Relaxed structures from a DFT study of these cases:
- an N dangling bond (backed by two Si) with added H near the interface of SiO2 on Si3N4 (model 2)
- an N dangling bond (backed by two Si) near the interface of SiO2 on Si3N4 (model 2)

They can include metastable forms and reference structures, such as a clean host or a free molecule. Learned potentials proposed many of the starting structures, and made any amorphous part.

A periodic cell (H16N81O72Si94, net moment 1 μB), relaxed in r2SCAN:
263
Lattice="11.3 0 0 0 11.3 0 -0.2279 0.9257 25.4412" pbc="T T T"
Si 1.539 0.608 0.144
O 9.867 2.114 0.102
O 3.105 3.362 0.133
O 10.456 9.23 0.13
H 6.313 5.027 0.362
N 7.236 5.177 0.754
N 2.093 5.822 0.841
O 10.673 6.53 0.81
Si 8.699 1.28 0.891
H 7.659 9.009 0.927
O 2.925 0.903 0.97
H 2.59 6.665 1.119
N 7 8.305 1.217
N 0.358 0.099 1.267
N 7.334 2.341 1.348
Si 0.188 9.655 1.318
Si 3.094 2.44 1.479
N 9.586 4.214 1.557
Si 7.314 6.633 1.647
N 1.762 9.006 1.572
Si 7.88 3.947 1.787
H 5.671 0.42 1.919
N 1.573 2.992 2.214
Si 1.74 4.817 2.191
Si 10.189 5.733 2.161
Si 6.005 1.772 2.401
N 9.212 0.849 2.504
N 4.492 2.723 2.486
N 5.852 6.688 2.503
Si 5.89 8.376 2.531
N 8.737 6.509 2.741
Si 10.784 0.176 2.771
N 10.701 9.754 2.834
N 4.343 8.959 2.943
N 0.373 5.55 3.029
Si 2.701 9.333 2.994
H 5.335 6.046 3.071
H 9.99 9.143 3.204
N 7.49 4.258 3.487
H 2.135 0.243 3.558
N 2.77 4.889 3.561
N 2.831 10.868 3.823
Si 1.107 2.455 3.879
Si 3.799 3.523 3.928
Si 8.455 1.233 4.008
N 6.792 1.74 3.977
N 0.294 0.925 4.101
N 1.967 8.238 4.128
N 6.499 8.936 4.104
Si 8.173 5.673 4.161
H 0.988 8.502 4.234
Si 1.222 5.074 4.472
N 2.66 2.424 4.6
Si 4.84 8.807 4.607
Si 6.712 3.341 4.724
N 0.345 3.635 4.891
N 9.193 2.442 5.053
N 5.054 3.769 5.068
N 9.574 5.462 5.196
N 7.028 6.423 5.219
N 4.269 7.218 5.179
N 8.852 11.264 5.19
Si 7.331 8.127 5.337
Si 2.604 7.401 5.473
N 9.012 8.238 5.531
Si 3.367 11.145 5.454
Si 10.081 3.842 5.611
Si 0.424 0.266 5.788
N 1.773 5.901 5.798
N 4.28 9.794 5.855
N 11.208 9.904 5.925
Si 9.464 9.843 5.96
Si 5.547 6.709 6.147
N 4.285 1.119 6.215
Si 2.848 2.037 6.242
N 1.983 0.502 6.332
Si 9.215 1.268 6.295
N 7.362 3.801 6.274
Si 9.581 6.782 6.379
N 6.263 8.23 6.714
Si 4.868 3.867 6.827
N 10.775 1.161 6.923
N 2.082 8.033 7.03
Si 0.537 8.808 7.132
N 3.196 3.481 7.162
N 11.031 7.211 7.155
Si 5.342 9.585 7.232
N 5.471 5.467 7.308
Si 1.281 6.457 7.316
N 10.184 3.814 7.419
Si 7.22 5.182 7.365
N 8.804 10.034 7.535
N 6.148 11.069 7.506
Si 5.039 1.074 7.731
N 8.214 1.445 7.651
Si 7.306 2.855 7.747
N 8.595 6.181 7.654
N 5.635 2.658 7.839
Si 10.847 2.376 8.136
Si 7.708 11.169 8.142
H 9.079 9.333 8.213
N 1.14 2.648 8.635
Si 2.375 3.8 8.615
Si 9.29 4.841 8.576
N 0.147 9.524 8.605
H 11.159 10.493 8.561
N 1.831 5.485 8.665
N 4.628 9.365 8.735
N 7.722 4.148 8.759
H 4.155 8.473 8.935
N 4.274 0.803 9.294
H 7.718 11.008 9.565
N 10.371 1.907 9.828
N 10.111 5.252 10.019
Si 4.504 10.522 9.962
N 3.229 3.431 10.143
Si 2.212 6.406 10.064
N 3.703 7.273 10.059
Si 0.731 2.163 10.245
Si 0.031 8.831 10.154
H 4.582 6.833 10.297
N 1.365 7.836 10.415
Si 3.581 1.775 10.527
N 9.761 8.12 10.589
H 7.075 8.422 10.587
N 1.957 1.15 10.804
N 3.084 10.071 10.932
Si 9.648 6.514 11.064
Si 2.901 8.402 11.113
N 7.85 1.575 11.235
N 0.229 10.181 11.157
N 5.76 10.712 11.163
N 0.722 3.522 11.257
Si 9.508 1.993 11.374
H 7.241 2.372 11.382
Si 8.276 8.668 11.381
N 8.609 10.34 11.445
Si 2.303 3.979 11.526
Si 10.716 4.513 11.518
N 2.256 5.626 11.594
O 8.068 6.312 11.608
Si 1.719 10.96 11.552
Si 7.292 11.355 11.745
Si 10.149 10.64 12.025
N 4.424 1.617 12.116
N 9.527 3.509 12.185
N 10.731 6.046 12.35
N 10.447 0.99 12.422
O 4.646 5.365 12.418
Si 5.11 11.372 12.603
N 3.253 7.874 12.699
Si 3.271 6.192 12.844
O 7.045 3.933 12.948
O 2.683 3.391 12.973
N 8.179 8.256 13.1
Si 7.815 6.582 13.259
N 1.563 11.218 13.297
Si 5.741 4.759 13.437
H 3.597 8.52 13.392
N 6.644 11.401 13.394
Si 3.932 2.545 13.513
Si 8.582 3.896 13.542
O 4.073 10.518 13.483
N 10.308 10.155 13.669
Si -0.045 11.587 13.82
O 6.378 6.191 13.941
N 8.877 5.497 14.122
Si 10.413 6.281 14.066
O 4.953 3.587 14.255
Si 9.187 9.055 14.277
Si 2.902 11.281 14.32
O 2.896 5.769 14.364
O 3.462 1.483 14.629
O 8.769 2.796 14.728
O 10.095 7.755 14.732
O 0.323 5.687 14.954
Si 6.929 11 15.047
O 0.087 0.916 15.275
O 8.174 9.926 15.252
Si 1.822 5.549 15.553
O 5.609 10.315 15.714
O 2.88 10.535 15.746
O 7.141 1.092 15.889
Si 8.281 2.206 16.17
O 1.89 4.046 16.157
Si 4.25 10.133 16.558
O 2.178 6.642 16.694
Si 10.975 0.875 16.848
O 9.429 1.332 16.929
O 4.046 8.579 16.92
O 7.823 3.503 17.058
O 3.036 2.008 17.334
Si 1.795 3.028 17.408
O 9.015 5.948 17.397
O 0.472 2.108 17.498
O 10.676 8.077 17.521
O 0.061 10.707 17.466
Si 2.959 7.656 17.687
Si 7.899 4.872 17.948
O 4.322 11.05 17.884
O 6.408 5.547 18.068
Si 0.247 9.265 18.235
Si 10.107 6.76 18.298
O 1.799 8.675 18.317
Si 3.752 1.128 18.475
O 3.943 6.762 18.663
O 1.813 3.873 18.778
O 0.094 5.866 18.752
O 4.953 2.043 19.052
Si 5.259 5.931 19.181
O 8.482 4.546 19.419
O 2.7 0.815 19.687
Si 0.844 4.772 19.701
O 9.385 7.295 19.656
O 10.849 9.469 19.71
O 4.695 4.552 19.825
O 8.779 2.097 20.101
Si 4.951 3.05 20.322
O 10.934 3.848 20.311
Si 9.328 3.623 20.433
O 6.018 6.725 20.385
Si 9.872 8.505 20.615
O 1.885 5.429 20.756
O 6.443 11.737 20.772
Si 7.485 1.667 20.987
O 6.431 2.93 20.992
Si 2.936 1.136 21.264
O 3.736 2.576 21.321
O 8.535 9.168 21.257
O 10.797 7.924 21.811
O 8.911 3.988 21.945
O 3.977 11.326 21.851
Si 5.916 6.484 21.996
O 1.527 1.092 22.07
Si 2.665 6.011 22.076
Si 5.565 11.3 22.108
O 4.291 6.224 22.209
O 2.117 7.527 22.186
O 8.17 1.3 22.42
O 6.098 9.829 22.379
Si 7.52 9.087 22.54
O 1.104 9.905 22.535
O 6.639 5.174 22.578
O 6.886 7.597 22.725
Si 0.814 8.331 22.656
Si 0.796 11.368 23.127
Si 7.923 4.409 23.162
O 2.142 5.013 23.24
O 5.875 0.917 23.434
O 10.483 11.517 23.387
Si 7.335 1.552 23.791
O 8.373 9.803 23.75
O 7.247 3.149 23.939
O 8.886 5.167 24.218
O 0.542 7.966 24.189
Si 9.344 10.938 24.444
O 1.038 2.795 24.573
Si 1.562 4.345 24.587
O 1.511 11.566 24.578
N 0.153 5.24 25.069
N 8.239 12.187 25.119
Si 9.866 4.647 25.427
Si 0.424 6.93 25.389

A periodic cell (H16N81O72Si94, charge +1), relaxed in r2SCAN:
263
Lattice="11.3 0 0 0 11.3 0 -0.2279 0.9257 25.4412" pbc="T T T"
Si 1.686 0.49 0.124
O 9.926 2.073 0.123
O 3.124 3.324 0.133
O 10.312 9.195 0.113
H 6.316 5.004 0.33
N 7.226 5.17 0.744
N 2.118 5.771 0.84
O 10.744 6.579 0.843
H 7.548 9.01 0.808
Si 8.718 1.268 0.886
O 3.022 0.859 0.978
H 2.846 6.456 0.995
N 6.944 8.297 1.18
N 7.372 2.328 1.356
Si 11.22 9.434 1.385
N 0.644 11.11 1.44
Si 3.121 2.419 1.483
N 9.59 4.225 1.532
Si 7.279 6.633 1.629
N 1.575 9.748 1.659
Si 7.886 3.954 1.781
H 5.707 0.407 1.916
N 1.591 2.927 2.225
Si 1.747 4.77 2.192
Si 10.193 5.732 2.157
Si 6.035 1.759 2.407
N 9.304 0.833 2.484
N 4.503 2.685 2.504
N 5.801 6.689 2.468
Si 5.823 8.382 2.487
N 8.726 6.515 2.709
N 4.263 8.979 2.88
N 10.498 9.654 2.892
Si 10.803 11.374 2.912
N 0.38 5.517 3.011
H 5.344 6.065 3.106
Si 2.675 9.541 3.064
H 9.637 9.221 3.194
H 3.031 0.547 3.333
N 7.496 4.262 3.476
N 2.776 4.859 3.555
Si 1.122 2.412 3.911
Si 3.808 3.506 3.948
N 2.928 11.017 3.886
Si 8.498 1.245 3.997
N 6.828 1.738 3.968
Si 8.169 5.687 4.147
N 1.942 8.402 4.139
N 6.446 8.957 4.053
N 0.306 0.877 4.168
H 0.963 8.645 4.296
Si 1.228 5.06 4.467
N 2.667 2.421 4.639
Si 4.796 8.844 4.581
Si 6.731 3.345 4.727
N 0.352 3.621 4.893
N 9.207 2.452 5.046
N 5.069 3.762 5.069
N 4.238 7.25 5.147
N 9.575 5.477 5.176
N 7.005 6.452 5.16
N 8.873 11.272 5.172
Si 7.305 8.152 5.293
Si 2.574 7.472 5.455
N 8.992 8.258 5.5
Si 3.387 11.186 5.543
Si 10.083 3.857 5.614
N 1.746 5.96 5.752
Si 0.441 0.264 5.864
N 4.265 9.802 5.876
N 11.205 9.911 5.945
Si 9.459 9.85 5.965
Si 5.531 6.729 6.109
N 4.292 1.158 6.258
Si 9.218 1.278 6.296
Si 2.841 2.061 6.296
N 7.374 3.82 6.271
N 1.993 0.513 6.418
Si 9.569 6.802 6.362
N 6.253 8.246 6.677
Si 4.871 3.881 6.833
N 10.768 1.176 6.944
N 2.069 8.055 7.03
N 11.018 7.221 7.147
N 3.197 3.519 7.172
Si 0.52 8.813 7.157
Si 5.346 9.59 7.244
N 5.469 5.492 7.278
Si 1.277 6.473 7.302
N 10.181 3.836 7.415
Si 7.211 5.199 7.372
N 8.794 10.046 7.528
N 6.148 11.082 7.51
N 8.207 1.459 7.638
N 8.583 6.203 7.634
Si 5.053 1.096 7.77
Si 7.314 2.876 7.75
N 5.643 2.686 7.854
Si 7.707 11.183 8.147
Si 10.84 2.401 8.152
H 9.108 9.375 8.221
N 1.139 2.667 8.634
Si 2.371 3.824 8.63
Si 9.29 4.872 8.575
N 0.115 9.529 8.619
H 11.165 10.508 8.59
N 1.825 5.507 8.653
N 4.646 9.37 8.75
N 7.722 4.174 8.757
H 4.172 8.477 8.958
N 4.279 0.817 9.311
H 7.736 11.032 9.569
N 10.366 1.928 9.831
N 10.105 5.272 10.018
Si 4.507 10.531 9.977
N 3.225 3.446 10.149
Si 2.203 6.423 10.064
N 3.696 7.286 10.057
Si 0.018 8.839 10.173
Si 0.729 2.177 10.251
H 4.569 6.841 10.309
N 1.358 7.85 10.417
Si 3.579 1.79 10.543
N 9.749 8.132 10.599
H 7.065 8.435 10.592
N 1.953 1.162 10.804
N 3.078 10.083 10.931
Si 9.635 6.527 11.075
Si 2.895 8.415 11.117
N 7.844 1.588 11.238
N 0.223 10.197 11.159
N 5.759 10.726 11.173
N 0.717 3.54 11.254
Si 9.502 2.007 11.384
H 7.237 2.385 11.398
Si 8.264 8.681 11.39
N 8.601 10.353 11.446
Si 2.296 3.995 11.534
Si 10.708 4.527 11.522
N 2.249 5.642 11.593
O 8.057 6.322 11.613
Si 1.715 10.972 11.557
Si 7.289 11.37 11.758
Si 10.142 10.652 12.029
N 4.419 1.631 12.125
N 9.52 3.523 12.19
N 10.443 1.002 12.425
O 4.635 5.373 12.42
N 10.722 6.057 12.354
Si 5.107 11.387 12.614
N 3.25 7.887 12.701
Si 3.263 6.205 12.848
O 2.672 3.4 12.978
O 7.035 3.942 12.951
N 8.169 8.267 13.106
Si 7.802 6.593 13.266
N 1.558 11.228 13.299
Si 5.731 4.769 13.442
H 3.596 8.533 13.393
N 6.641 11.414 13.403
Si 3.922 2.558 13.523
Si 8.571 3.905 13.548
O 4.066 10.529 13.484
N 10.301 10.162 13.668
Si -0.051 11.592 13.825
O 6.365 6.202 13.944
N 8.865 5.507 14.126
Si 10.402 6.289 14.072
O 4.941 3.6 14.264
Si 9.181 9.062 14.281
Si 2.895 11.289 14.324
O 2.881 5.78 14.364
O 3.452 1.492 14.633
O 8.756 2.801 14.731
O 10.089 7.764 14.738
O 0.308 5.686 14.957
Si 6.924 11 15.054
O 0.079 0.905 15.286
O 8.173 9.933 15.26
Si 1.808 5.549 15.552
O 5.604 10.303 15.71
O 2.875 10.537 15.747
O 7.131 1.09 15.901
O 1.879 4.043 16.148
Si 8.269 2.207 16.172
Si 4.245 10.125 16.554
O 2.158 6.638 16.698
Si 10.963 0.869 16.856
O 9.422 1.344 16.936
O 4.029 8.574 16.923
O 7.798 3.5 17.06
O 3.046 2.013 17.317
Si 1.794 3.019 17.394
O 9.003 5.933 17.402
O 0.478 2.091 17.504
O 10.657 8.066 17.534
O 0.033 10.7 17.487
Si 2.939 7.655 17.686
Si 7.878 4.866 17.947
O 4.327 11.045 17.879
O 6.392 5.552 18.072
Si 0.227 9.255 18.245
Si 10.096 6.741 18.299
O 1.781 8.67 18.325
Si 3.753 1.125 18.454
O 3.919 6.758 18.668
O 1.812 3.858 18.77
O 0.085 5.848 18.752
O 4.948 2.035 19.054
Si 5.237 5.93 19.176
O 8.451 4.529 19.424
O 2.688 0.812 19.659
Si 0.827 4.741 19.686
O 9.377 7.258 19.669
O 10.835 9.439 19.732
O 4.684 4.548 19.827
O 8.754 2.075 20.101
Si 4.934 3.046 20.317
O 10.914 3.817 20.293
Si 9.309 3.603 20.419
O 5.982 6.723 20.395
Si 9.847 8.476 20.619
O 1.859 5.379 20.766
O 6.42 11.722 20.774
Si 7.46 1.653 20.983
O 6.405 2.913 21.012
Si 2.909 1.139 21.23
O 8.494 9.134 21.241
O 3.707 2.577 21.31
O 10.748 7.907 21.848
O 3.937 11.333 21.849
O 8.904 3.958 21.942
O 1.486 1.086 22.023
Si 5.883 6.46 21.997
Si 2.64 5.951 22.079
Si 5.526 11.29 22.096
O 4.264 6.172 22.23
O 2.082 7.465 22.203
O 8.145 1.285 22.426
O 6.036 9.808 22.353
Si 7.459 9.066 22.502
O 1.086 9.873 22.492
O 6.637 5.165 22.576
Si 0.794 8.301 22.647
O 6.835 7.583 22.738
Si 7.917 4.39 23.148
Si 0.791 11.341 23.07
O 2.119 4.938 23.246
O 5.846 0.897 23.435
O 10.486 11.487 23.405
O 8.306 9.813 23.708
Si 7.294 1.553 23.783
O 7.228 3.145 23.949
O 8.893 5.121 24.217
O 0.567 7.979 24.21
Si 9.27 10.944 24.376
O 1.565 11.521 24.497
Si 1.562 4.296 24.61
O 1.043 2.727 24.681
N 0.162 5.219 25.088
N 8.22 12.188 25.108
Si 9.875 4.619 25.423
Si 0.46 6.913 25.386

A periodic cell (H16N81O72Si94, charge +2, net moment 1 μB), relaxed in r2SCAN:
263
Lattice="11.3 0 0 0 11.3 0 -0.2279 0.9257 25.4412" pbc="T T T"
Si 1.687 0.489 0.112
O 9.933 2.07 0.13
O 3.122 3.329 0.137
O 10.306 9.193 0.108
H 6.333 5.006 0.291
N 7.222 5.175 0.747
N 2.115 5.778 0.841
O 10.746 6.583 0.846
H 7.53 9.013 0.767
Si 8.718 1.263 0.874
O 3.023 0.854 0.974
H 2.867 6.442 0.968
N 6.951 8.305 1.186
N 7.373 2.328 1.355
Si 11.215 9.429 1.375
N 0.646 11.108 1.435
Si 3.118 2.414 1.476
N 9.589 4.223 1.533
Si 7.278 6.638 1.624
N 1.567 9.751 1.664
Si 7.886 3.954 1.772
H 5.71 0.401 1.91
N 1.593 2.924 2.228
Si 1.747 4.77 2.183
Si 10.193 5.731 2.15
Si 6.039 1.755 2.394
N 9.303 0.83 2.483
N 4.5 2.671 2.506
N 5.804 6.703 2.477
Si 5.831 8.396 2.487
N 8.724 6.513 2.709
N 4.265 8.995 2.885
N 10.496 9.649 2.888
Si 10.805 11.369 2.898
N 0.38 5.511 3.011
H 5.333 6.075 3.1
Si 2.667 9.547 3.056
H 9.612 9.241 3.157
H 3.249 0.498 3.285
N 7.493 4.258 3.474
N 2.778 4.855 3.55
Si 1.129 2.402 3.901
Si 3.808 3.501 3.941
N 2.946 11.035 3.87
Si 8.496 1.236 3.989
N 6.827 1.729 3.964
Si 8.168 5.683 4.14
N 1.941 8.422 4.145
N 6.444 8.959 4.061
N 0.302 0.871 4.165
H 0.952 8.637 4.277
Si 1.231 5.055 4.459
N 2.67 2.418 4.642
Si 4.795 8.846 4.584
Si 6.725 3.333 4.71
N 0.359 3.612 4.894
N 9.193 2.458 5.058
N 5.069 3.756 5.069
N 4.234 7.251 5.144
N 9.569 5.468 5.182
N 7.008 6.444 5.167
N 8.868 11.274 5.177
Si 7.305 8.149 5.296
Si 2.569 7.474 5.452
N 8.991 8.255 5.502
Si 3.388 11.185 5.542
Si 10.097 3.857 5.615
N 1.741 5.963 5.745
Si 0.437 0.261 5.858
N 4.264 9.802 5.881
N 11.203 9.909 5.947
Si 9.459 9.846 5.962
Si 5.529 6.725 6.102
N 4.287 1.158 6.267
Si 9.213 1.271 6.303
Si 2.833 2.061 6.296
N 7.371 3.797 6.269
N 1.991 0.505 6.411
Si 9.57 6.802 6.361
N 6.25 8.238 6.68
Si 4.861 3.88 6.827
N 10.768 1.178 6.941
N 2.069 8.054 7.031
N 11.017 7.221 7.15
N 3.194 3.517 7.175
Si 0.52 8.813 7.156
Si 5.345 9.583 7.247
N 5.475 5.481 7.27
Si 1.277 6.472 7.296
N 10.181 3.834 7.419
Si 7.216 5.203 7.371
N 8.795 10.042 7.527
N 6.147 11.077 7.514
N 8.586 6.202 7.636
N 8.206 1.451 7.652
Si 5.054 1.09 7.773
N 5.646 2.685 7.85
Si 7.32 2.868 7.767
Si 10.841 2.397 8.154
H 9.118 9.374 8.219
Si 7.707 11.171 8.155
N 1.14 2.664 8.635
Si 2.369 3.824 8.633
Si 9.295 4.874 8.576
N 1.826 5.507 8.65
N 0.117 9.53 8.62
H 11.187 10.514 8.593
N 7.724 4.175 8.755
N 4.65 9.368 8.758
H 4.169 8.479 8.959
N 4.285 0.82 9.316
H 7.731 11.011 9.575
N 10.367 1.926 9.832
N 10.107 5.271 10.022
Si 4.512 10.531 9.985
Si 2.202 6.423 10.057
N 3.701 7.278 10.07
N 3.225 3.451 10.151
Si 0.02 8.841 10.174
Si 0.73 2.173 10.253
H 4.584 6.841 10.301
N 1.367 7.855 10.408
Si 3.582 1.795 10.552
N 9.757 8.133 10.601
H 7.073 8.442 10.585
N 1.958 1.162 10.805
N 3.082 10.084 10.93
Si 9.636 6.529 11.077
Si 2.897 8.418 11.123
N 7.844 1.589 11.242
N 0.231 10.194 11.164
N 5.763 10.732 11.176
N 0.717 3.539 11.255
Si 9.501 2.008 11.385
H 7.238 2.385 11.418
Si 8.268 8.685 11.39
N 8.608 10.357 11.446
Si 2.297 3.994 11.539
Si 10.706 4.523 11.527
N 2.241 5.647 11.589
O 8.058 6.331 11.607
Si 1.721 10.974 11.566
Si 7.292 11.369 11.768
Si 10.148 10.654 12.028
N 4.422 1.638 12.127
N 9.516 3.523 12.19
N 10.45 1.004 12.425
O 4.621 5.381 12.421
N 10.722 6.053 12.36
Si 5.109 11.392 12.62
N 3.239 7.892 12.706
O 7.031 3.952 12.941
Si 3.253 6.211 12.862
O 2.671 3.401 12.98
N 8.169 8.273 13.105
Si 7.799 6.601 13.261
N 1.559 11.229 13.304
Si 5.726 4.776 13.438
H 3.579 8.538 13.402
N 6.643 11.415 13.406
Si 3.923 2.562 13.53
O 4.064 10.533 13.479
Si 8.562 3.905 13.55
N 10.296 10.171 13.671
Si -0.045 11.598 13.835
O 6.362 6.21 13.935
N 8.866 5.514 14.114
Si 10.403 6.292 14.087
O 4.941 3.607 14.262
Si 9.174 9.066 14.289
Si 2.899 11.289 14.335
O 2.865 5.779 14.367
O 3.457 1.492 14.634
O 8.746 2.803 14.728
O 10.091 7.773 14.734
O 0.303 5.686 14.967
Si 6.919 11.005 15.066
O 0.081 0.911 15.291
O 8.173 9.94 15.261
Si 1.804 5.547 15.571
O 5.599 10.302 15.708
O 2.876 10.533 15.75
O 7.123 1.098 15.899
Si 8.265 2.212 16.178
O 1.875 4.038 16.152
Si 4.245 10.122 16.564
O 2.16 6.639 16.705
Si 10.96 0.87 16.866
O 9.417 1.341 16.929
O 4.029 8.571 16.925
O 7.796 3.507 17.057
O 3.038 2.005 17.315
Si 1.79 3.016 17.403
O 9.001 5.935 17.398
O 0.469 2.095 17.51
O 10.658 8.065 17.532
O 0.03 10.698 17.485
Si 2.94 7.656 17.698
O 4.329 11.047 17.881
Si 7.876 4.871 17.951
O 6.39 5.555 18.073
Si 0.225 9.253 18.249
Si 10.095 6.74 18.3
O 1.78 8.673 18.328
Si 3.752 1.126 18.458
O 0.082 5.843 18.748
O 3.92 6.761 18.677
O 1.813 3.858 18.775
O 4.945 2.04 19.053
Si 5.238 5.932 19.182
O 8.453 4.53 19.424
O 2.686 0.812 19.66
Si 0.825 4.741 19.69
O 9.374 7.257 19.667
O 10.83 9.44 19.732
O 4.682 4.551 19.831
O 8.752 2.075 20.101
Si 4.931 3.048 20.32
O 10.913 3.817 20.297
Si 9.308 3.602 20.421
O 5.988 6.721 20.399
Si 9.842 8.475 20.618
O 1.856 5.383 20.767
O 6.415 11.722 20.775
Si 7.456 1.652 20.982
O 6.404 2.914 21.015
Si 2.907 1.141 21.231
O 8.49 9.135 21.241
O 3.705 2.578 21.312
O 10.744 7.905 21.847
O 8.901 3.959 21.944
O 3.931 11.333 21.851
O 1.482 1.091 22.025
Si 5.882 6.46 22
Si 2.641 5.956 22.076
Si 5.519 11.288 22.095
O 4.263 6.175 22.231
O 2.082 7.469 22.203
O 8.142 1.283 22.427
O 6.03 9.805 22.352
Si 7.453 9.065 22.498
O 1.08 9.875 22.486
O 6.63 5.164 22.589
Si 0.791 8.303 22.641
O 6.834 7.582 22.744
Si 7.912 4.388 23.148
Si 0.786 11.341 23.062
O 2.12 4.945 23.247
O 5.84 0.893 23.438
O 10.483 11.491 23.403
O 8.298 9.813 23.708
Si 7.287 1.551 23.779
O 7.23 3.143 23.957
O 8.888 5.117 24.223
O 0.564 7.984 24.207
Si 9.266 10.944 24.366
O 1.559 11.516 24.495
Si 1.563 4.3 24.605
O 1.046 2.731 24.681
N 0.163 5.221 25.095
N 8.216 12.186 25.108
Si 9.876 4.616 25.419
Si 0.459 6.918 25.38
